Calculated properties

LaBiTe2F2 (No. 156), 1 + 1 superlattice by WC (remark: doubtful: it includes the strain energy of another functional's geometry) => formation energy -1.8 eV/atom
La2MnCoGe2 (P-4m2) by BLYP (remark: doubtful: it includes the strain energy of another functional's geometry) => formation energy -0.4 eV/atom
YNi2 (No. 227) by revPBE (remark: doubtful: it includes the strain energy of another functional's geometry) => formation energy -0.4 eV/atom
PdPb4 (No. 68) by PET-OMAD-S (machine-learned potential) => volume 27 Å³/atom
CoNiCu (No. 44) by PBEsol => magnetic moment 0.7 μB/atom
LaScAl2O6 (P4/mmm), 2 + 2 superlattice by r²SCAN => volume 10 Å³/atom
PtNiSe2, freestanding sheet, two layers, turned 180°, Se over Se by optB88-vdW (remark: doubtful) => work function 5.2 eV
InGaNAs (No. 25) by MACE-MPA-0 (machine-learned potential) (remark: doubtful: it relaxed to a cell whose proportions differ from the given one's by over 8%) => shear modulus (Hill average) 21.67 GPa, Young's modulus (Hill average) 59.31 GPa